DFT results

LDA gives Ti5Co4Cu (No. 123) a net magnetic moment of 0.06 μB per atom.